Computed values

formula & symmetry & theory & result \\
\hline
stannite-type ZnCu$_2$GeTe$_4$(211) surface & - & r2SCAN+rVV10 & surface energy 0.54 J/m² \\
Ga$_2$ZnSiAs$_4$ & I$\bar{4}$2m & r2SCAN+rVV10 & formation enthalpy -0.35 eV atom⁻¹ \\